With r²SCAN, we obtain for rhombohedral Sc2InS (scandium indium sulfide) (space group R-3m) (uniaxial [1-100] strain of +1.5%) a lattice constant a of 3.610 Å, a lattice parameter c of 22.55 Å, a density of 4.677 g/cm³, a mean nearest-neighbour (NN) spacing of 2.680 Å, a shortest bond length from S to its first coordination sphere of 2.547 Å and a longest S bond length in the first coordination shell of 2.558 Å. With MACE-MPA-0 (machine-learned potential), we obtain for orthorhombic Mo-Cr compound Mo5Cr3 (space group Cmmm) a formation energy from the elements of 0.08 eV per atom. With r²SCAN, we obtain for orthorhombic Ba2HfS4 (barium hafnium sulfide) (space group Pbam) a transverse wave speed c_T in a polycrystalline solid of 2.314 km/s and an elastic-constant Debye temperature T_D of 253.9 K. Calculations on tetragonal TiRh4Zn2Ge (titanium rhodium zinc germanide) (space group P4/mmm) ((001) in-plane biaxial strain of +2%) with r²SCAN yield a mean atomic volume of 13.8 Å³ per atom. With r²SCAN, we obtain for trigonal Mg2Cd6S5Se3 (space group P3m1) a harmonic mean of the directional hole effective masses of 0.460 mₑ. Calculations on RuPN (space group P21/c) with PET-OMat-S (machine-learned potential) yield a modulus of rigidity (Hill average) of 147.1 GPa, a Hill Young's modulus E_H of 361.9 GPa, a highest phonon frequency at q = 0 for the cell used in the calculation of 730.2 cm-1, a relative energy E_rel (reference: Pmn21 ordering) of 94.81 meV per atom, an isotropic Poisson ratio (VRH) of 0.230 and a longitudinal wave speed c_L in a polycrystal of 7.813 km/s. With DFT-LDA, we obtain for monoclinic C10H8N2 (space group P21/c) a formation energy from the elements of 0.10 eV per atom. Calculations on tetragonal CoGaGe (cobalt gallium germanide) (space group P4/nmm) with GGA-PBEsol yield a lattice constant a of 3.920 Å, a lattice parameter c of 5.455 Å, a density of 7.975 g/cm³, a mean nearest-neighbour (NN) spacing of 2.449 Å, a shortest bond length from Ge to its first coordination sphere of 2.434 Å and a longest Ge bond length in the first coordination shell of 2.978 Å.